DFT results

formula	symmetry	method	remark	bulk modulus B0 [GPa]
Nb4ZnC2P	P-6m2	DFT-PBEsol	-	193
RhCu3	Pmm2	DFT-PBEsol	-	194
Li2ScO6Cl	R-3	DFT-PBEsol	-	140
lead metatantalate	C2/m	DFT (r2SCAN)	-	103
ScMoCr4	F-43m	PET-OMat-S (machine-learned potential)	-	194
Fe5Ge	P-3m1	PET-OMat-S (machine-learned potential)	-	139
ScHf2B6	P6/mmm	DFT-PBEsol	-	242
In3Ga2AsP4	R3m	PET-MAD-S 1.6 (machine-learned potential)	-	66
HgZn3Se4	P3m1	DFT-PBEsol	-	60
LuTlTe2	R-3m	DFT-PBEsol	-	37
Nb4Mo3Ir	Pmmm	hybrid DFT (HSE06)	-	248
CsCaH2F	P4/mmm	PET-MAD-S 1.6+D3(BJ) (machine-learned potential)	-	32
K3VS2Se2	Cmm2	SevenNet-0 (machine-learned potential)	-	6
CsNaHgTe2	I-4m2	DFT-PBEsol	-	19
HfCuNi3Zn	R3m	PET-OMat-S (machine-learned potential)	-	157
LaTaNbRu3	I4/mmm	hybrid DFT (HSE06)	-	178
niobium digermanide	Fddd	DFT-PBEsol	-	154
Zr2Si2TeSe	P4mm	PET-MAD-S 1.6 (machine-learned potential)	-	48
VCo2Zn	P4/mmm	PET-OMat-S (machine-learned potential)	doubtful: the cell is unstable against strain in DFT	170
Zr3Pt3GeSi2	Imm2	DFT-PBEsol	-	165
HfCuZn4	P6/mmm	MACE-MPA-0 (machine-learned potential)	-	104
Sn5C2Ge3	Cm	PET-OMat-S (machine-learned potential)	-	62
La5LuIn2N2	I4/mmm	DFT-PBEsol	-	75
Zr3Pt	Pm-3n	hybrid DFT (HSE06)	-	140
Zr4Al	I4/m	HISS	-	98
Ag2HfBr4Cl2	C2/m	PET-OMAD-S+D3(BJ) (machine-learned potential)	-	24
LaBiScAlO6	R3	MACE-MPA-0 (machine-learned potential)	-	143
Ti5Co	P4/mmm	PET-OMat-S (machine-learned potential)	-	116
CuAlSiSe4	I-4	DFT-PBEsol	-	44
MgHgZn2Se4	I-42m	PET-OMat-S+D3(BJ) (machine-learned potential)	-	55
LiInSnTe3Se	P1	DFT-PBEsol	-	22
KLiTe	P63/mmc	DFT (LDA)	-	23